Computed values

Compound, Symmetry, Method, Cell volume per atom [A^3/atom]
intermetallic Mg4ScAg, P4/mmm, DFT-r2SCAN, 21.2